Within r²SCAN+rVV10 on rescaled rev-vdW-DF2 geometries, substitutional O on one Si site 4.4 Å below the Si-terminated (112) surface of tetragonal MoSi₂ (off-site relaxation of O) (remark: the same calculation in rev-vdW-DF2 missed its lab check on pure metals) is found to have a substitution energy (O taken from gaseous H2O minus H2, Si returned to solid Si) of 3.61 eV. the Si-terminated C54-TiSi₂(111) surface with one Si atom at 0.6 Å depth replaced by Zn (indexed with a < b < c) was studied in RPBE on rescaled rev-vdW-DF2 geometries (remark: the same calculation in rev-vdW-DF2 missed its lab check on pure metals; the clean surface is partly reconstructed), where its substitution energy (Zn taken from solid Zn, Si returned to solid Si) equals 0.55 eV and its segregation energy (from the like site 4.4 Å deep, negative if this site is favored) equals -0.33 eV. Within BEEF-vdW on rescaled rev-vdW-DF2 geometries, a single Ta dopant replacing a host atom 2.1 Å under the Mo(110) surface (remark: the same calculation in rev-vdW-DF2 missed its lab check on pure metals) is found to have a substitution energy (Ta taken from solid Ta, Mo returned to solid Mo) of -0.51 eV and a segregation energy (from the like site 4.4 Å deep, negative if this site is favored) of 0.03 eV. Ni-substituted Ru(101̄0) (one host atom replaced in the top layer) was studied in RPBE on rescaled rev-vdW-DF2 geometries (remark: the same calculation in rev-vdW-DF2 missed its lab check on pure metals), where its substitution energy (Ni taken from ferromagnetic solid Ni, Ru returned to solid Ru) equals -0.33 eV and its segregation energy (from the like site 4.6 Å deep, negative if this site is favored) equals -0.61 eV.